Calculated properties

Task: estimate the PBE0-D3(BJ) result for the gas-phase reaction TeCl(OSiMe3) → TeCl + OSiMe3 (remark: not checked against measurements; spin-orbit coupling is treated only roughly).
Answer: bond dissociation enthalpy, ΔH_298 267.2 kJ/mol and molar reaction entropy Δ_rS_m at 298 K and 1 bar 161 J/(mol K)

Task: estimate the ωB97M(2)//PBE0-D3(BJ) result for the gas-phase reaction Cr(C2Me2)(CO)5 → Cr(CO)5 + butyne (C2Me2: 2-butyne, butyne: 2-butyne) (remark: this method missed its lab check).
Answer: bond dissociation enthalpy, ΔH_298 119.5 kJ/mol

Task: estimate the ωB97M(2)//PBE0-D3(BJ) result for the gas-phase reaction Mo(iBu)Cl5 → MoCl5 + iBu.
Answer: bond dissociation enthalpy, ΔH_298 85.6 kJ/mol

Task: estimate the PBE0-D3(BJ) result for the gas-phase reaction YCl3(CO) → YCl3 + CO (remark: not checked against measurements).
Answer: bond dissociation enthalpy, ΔH_298 59.2 kJ/mol and molar reaction entropy Δ_rS_m at 298 K and 1 bar 127 J/(mol K)